Crystal  Case  Theory  Remark  Result
oxygen vacancy close to the interface between amorphous SiO₂ and (2̄01) β-Ga₂O₃  1.2 Å into the β-Ga2O3 from interface 2, at a site bonded to 3 Ga + 1 Si, Fermi level at the VBM of β-Ga2O3, against O2 molecules  HISS  one site in one model; not converged with the cell's size; not checked against measurements  E^f (q = +2) -1.80 eV
Si₃Ge (space group P-4m2) in which S replaces 2.08% of the Si atoms (7.5×10²⁰ cm⁻³)  ordered alloy host, neutral dopants in a periodic supercell, site with 2 Si and 2 Ge neighbors, lattice fixed at undoped r2SCAN values, C2v site  r²SCAN  not checked against measurements; another form is close in energy, and other methods may prefer it  lattice strain parallel to c on releasing the cell constraint 0.133 %; relative change in lattice parameter perpendicular to c at zero stress -0.046 %; doping-induced linear strain coefficient β (ε = βN) 0.18 Å³; calculated strain-only band gap change ΔEg on doping -0.008 eV
aluminium nitride  Be incorporated on the Al sublattice (Be(Al)), charge 0, spin 1/2, about C3v symmetry, nucleus: N with 1 Be at 1.72 Å and 3 Al at 1.89 to 1.91 Å, 3.23 Å from the atom with the most spin, mean of 3 alike  r2SCAN on HSE06 geometries  in a test radical the isotropic part was over 25% off the all-electron value  ¹⁴N isotropic hyperfine coupling constant 2.93 MHz; axial part b of the ¹⁴N hyperfine interaction (A∥ = a_iso + 2b) 1.68 MHz
(010)-oriented β-Ga₂O₃ with a hydroxylated surface (terminal OH: 5.8 × 10¹⁴ cm⁻², bridging OH: 5.8 × 10¹⁴ cm⁻²)  W atom (in F5W; bonded to 5 F, and to O of the surface) of the adsorbed product of the step O-H* + WF6 → O-WF5* + HF, 0.73 nm⁻² coverage  r2SCAN ΔSCF on r2SCAN+rVV10 geometries  its lab check passed, but had no case like this; its calibration, in a metal, may not carry over; the product may have lower forms; less sure, as electrons probably drifted into a level that the hole pulls down; functionals disagree widely; less sure for a transition metal in a compound  binding energy Eb of the tungsten 4f7/2 level with respect to the vacuum level of the surface without adsorbates (calibrated to one measured line) 42.44 eV